[r2SCAN with spin–orbit coupling] Rb2HgSnBr6 in R-3: VB spin splitting = 0.00 meV, VB spin-splitting coefficient α = 0.00 eV Å, spin-orbit-induced spin splitting in the conduction band = 0.00 meV, k-linear conduction-band spin-splitting coefficient = 0.00 eV Å
[r2SCAN with spin–orbit coupling] BaVO2(AsO4) in P2_1/c: VB spin splitting = 0.00 meV, VB spin-splitting coefficient α = 0.00 eV Å, spin-orbit-induced spin splitting in the conduction band = 0.00 meV, k-linear conduction-band spin-splitting coefficient = 0.00 eV Å
[r2SCAN with spin–orbit coupling] Ba2TeF2 in I4/mmm: VB spin splitting = 0.00 meV, VB spin-splitting coefficient α = 0.00 eV Å, spin-orbit-induced spin splitting in the conduction band = 0.00 meV, k-linear conduction-band spin-splitting coefficient = 0.00 eV Å
[r2SCAN with spin–orbit coupling] silicon ditelluride in I-42d: VB spin splitting = 58 meV, VB spin-splitting coefficient α = 0.69 eV Å, spin-orbit-induced spin splitting in the conduction band = 0.00 meV
[r2SCAN with spin–orbit coupling] potassium carbide in I4_1/acd: VB spin splitting = 0.00 meV, VB spin-splitting coefficient α = 0.00 eV Å, spin-orbit-induced spin splitting in the conduction band = 0.00 meV, k-linear conduction-band spin-splitting coefficient = 0.00 eV Å
[r2SCAN with spin–orbit coupling] Zr2Pd2InBi in I-42d: VB spin splitting = 0.00 meV, spin-orbit-induced spin splitting in the conduction band = 17 meV, k-linear conduction-band spin-splitting coefficient = 0.41 eV Å
[r2SCAN with spin–orbit coupling] ordered Sr0.5Ca0.5Po in R-3m: VB spin splitting = 0.00 meV, VB spin-splitting coefficient α = 0.00 eV Å, spin-orbit-induced spin splitting in the conduction band = 0.00 meV, k-linear conduction-band spin-splitting coefficient = 0.00 eV Å
[r2SCAN with spin–orbit coupling] C6H6CdINO3 in P-1: VB spin splitting = 0.00 meV, VB spin-splitting coefficient α = 0.00 eV Å, spin-orbit-induced spin splitting in the conduction band = 0.00 meV, k-linear conduction-band spin-splitting coefficient = 0.00 eV Å
[r2SCAN with spin–orbit coupling] BeZnSn2As4 in I-42m: VB spin splitting = 0.00 meV, VB spin-splitting coefficient α = 0.14 eV Å, spin-orbit-induced spin splitting in the conduction band = 2 meV, k-linear conduction-band spin-splitting coefficient = 0.25 eV Å
[r2SCAN with spin–orbit coupling] K3Nb2S11 in C2/c: VB spin splitting = 0.00 meV, VB spin-splitting coefficient α = 0.00 eV Å, spin-orbit-induced spin splitting in the conduction band = 0.00 meV, k-linear conduction-band spin-splitting coefficient = 0.00 eV Å
[r2SCAN with spin–orbit coupling] C24H24N2O12 in P-1: VB spin splitting = 0.00 meV, VB spin-splitting coefficient α = 0.00 eV Å, spin-orbit-induced spin splitting in the conduction band = 0.00 meV, k-linear conduction-band spin-splitting coefficient = 0.00 eV Å
[r2SCAN with spin–orbit coupling] Ba2PbWO6 in C2/m: VB spin splitting = 0.00 meV, VB spin-splitting coefficient α = 0.00 eV Å, spin-orbit-induced spin splitting in the conduction band = 0.00 meV, k-linear conduction-band spin-splitting coefficient = 0.00 eV Å
[r2SCAN with spin–orbit coupling] SrHgAl2Br8 in R-3: VB spin splitting = 0.00 meV, VB spin-splitting coefficient α = 0.00 eV Å, spin-orbit-induced spin splitting in the conduction band = 0.00 meV, k-linear conduction-band spin-splitting coefficient = 0.00 eV Å
[r2SCAN with spin–orbit coupling] phosphorus in P2/m: VB spin splitting = 0.00 meV, VB spin-splitting coefficient α = 0.00 eV Å, spin-orbit-induced spin splitting in the conduction band = 0.00 meV, k-linear conduction-band spin-splitting coefficient = 0.00 eV Å
[r2SCAN with spin–orbit coupling] Ba2(BO3)Cl in P-3m1: VB spin splitting = 0.00 meV, VB spin-splitting coefficient α = 0.00 eV Å, spin-orbit-induced spin splitting in the conduction band = 0.00 meV, k-linear conduction-band spin-splitting coefficient = 0.00 eV Å
[r2SCAN with spin–orbit coupling] matlockite-type lanthanum oxychloride: VB spin splitting = 0.00 meV, VB spin-splitting coefficient α = 0.00 eV Å, spin-orbit-induced spin splitting in the conduction band = 0.00 meV, k-linear conduction-band spin-splitting coefficient = 0.00 eV Å